Computed values

Crystal  Symmetry  Theory  Atomic volume [A^3/atom]
TlPt<sub>4</sub>Cs<sub>5</sub>  No. 107  r²SCAN  55.6
Fe<sub>2</sub>Mn<sub>2</sub>WB<sub>5</sub>  No. 88  r²SCAN  8.9